First-principles data

Within G0W0@ωB97X-D3(BJ)//ωB97X-D3(BJ), gaseous Cu(acac)2 (name: bis(acetylacetonato)copper) (remark: not checked against measurements) is found to have an electron binding energy of occupied level 43, numbered downward from the highest with degenerate levels taken together of 16.2 eV, an electron binding energy of occupied level 44, numbered downward from the highest with degenerate levels taken together of 16.5 eV, an electron binding energy of occupied level 45, numbered downward from the highest with degenerate levels taken together of 16.7 eV, an electron binding energy of occupied level 46, numbered downward from the highest with degenerate levels taken together of 17.1 eV, an electron binding energy of occupied level 47, numbered downward from the highest with degenerate levels taken together of 18.2 eV and an electron binding energy of occupied level 48, numbered downward from the highest with degenerate levels taken together of 19.1 eV.